Simulation summary

With PBE, we obtain for a two-dimensional crystal of HfTe2 an a-axis length of 3.974 Å, an average distance from each atom to its closest neighbor of 2.897 Å, a z_max − z_min of the atomic positions of 3.539 Å and an average distance between Te and its 3 nearest neighbours of 2.897 Å.